Calculated properties

Calculations on tetragonal CaHf4Pd5 [P4/mmm] with DFT-r2SCAN yield an unscreened free-carrier plasma energy ħω_p of 4.58 eV, a minimum unscreened plasma energy over polarizations of 3.52 eV, a lowest bulk plasmon energy of 11.66 eV, a localized surface plasmon resonance quality factor −ε1/ε2 at 633 nm of 0.79, a fraction of incident sunlight absorbed by an opaque specimen of 37 % and a visible light transmittance of a 10 nm film of 51 %. With DFT-r2SCAN, we obtain for tetragonal YScMg6 [P4/mmm] an unscreened free-carrier plasma energy ħω_p of 4.47 eV, a minimum unscreened plasma energy over polarizations of 4.36 eV, a lowest bulk plasmon energy of 11.29 eV, a localized surface plasmon resonance quality factor −ε1/ε2 at 633 nm of 0.32, a fraction of incident sunlight absorbed by an opaque specimen of 38 % and a visible light transmittance of a 10 nm film of 27 %. With DFT-r2SCAN, we obtain for hexagonal TiTaGaN [P-6m2] an unscreened free-carrier plasma energy ħω_p of 4.29 eV, a minimum unscreened plasma energy over polarizations of 2.48 eV, a lowest bulk plasmon energy of 17.00 eV, a fraction of incident sunlight absorbed by an opaque specimen of 44 %, a visible light transmittance of a 10 nm film of 21 % and a hyperbolic window width of 0.04 eV. Calculations on Ti4SnC2P [P-6m2] with DFT-r2SCAN yield an unscreened free-carrier plasma energy ħω_p of 3.00 eV, a minimum unscreened plasma energy over polarizations of 1.73 eV, a lowest bulk plasmon energy of 16.28 eV, a fraction of incident sunlight absorbed by an opaque specimen of 47 %, a visible light transmittance of a 10 nm film of 27 % and a hyperbolic window width of 0.00 eV.